DFT results

| Crystal | Symmetry | Case | Method | Remark | Result |
|---|---|---|---|---|---|
| Al₄TiGeO₁₀ | Amm2, No. 38 | - | DFT-LDA | doubtful: it includes the strain energy of another functional's geometry | formation enthalpy -3.16 eV atom⁻¹ |
| (100)-oriented Hf₂Co₂Au surface | P4/mbm, No. 127 | 10.4 Å film | DFT-LDA | doubtful: it includes the strain energy of another functional's geometry | surface energy per unit area 2.37 J/m² |
| Mg2AgInSe4 | I-42m | Si substituting for In, 1 in 5 | GGA-PBEsol | - | energy of substitution 1.55 eV |
| (010)-oriented YSc₂PtGa₃Ge₂ surface | Amm2, No. 38 | 5.9 Å film | r²SCAN | - | surface energy per unit area 1.07 J/m² |
| Ca₂Ir₂GaSi | P4mm, No. 99 | neutral point defect Ir_Ca (8-fold site), 24-atom cell, from the pure elements | HSE | doubtful: it includes the strain energy of another functional's geometry | defect formation energy 2.46 eV |
| ZrAu₂Al | Fm3̄m, No. 225 | - | HSEsol | - | calculated energy gap 0.00 eV |
| Ga₄PAs₃ | P3m1, No. 156 | neutral point defect V_As (site 2 of 6), 48-atom cell, from the pure elements | r²SCAN | doubtful | defect formation energy 3.76 eV |
| (010)-oriented Hg₂ZnSeTe₂ surface | Cm, No. 8 | 8.8 Å film | PBEsol+D3 | - | ionization potential 5.21 eV |